Calculated properties

Q: What does GGA-PBEsol give for Rh6AsP3 [Fmm2] (remark: doubtful: the cell and its end members may not have kept one structure)?
A: The energy of mixing from Rh3P2 and Rh3As2 in the P-4m2 structure is -0.372 meV/atom.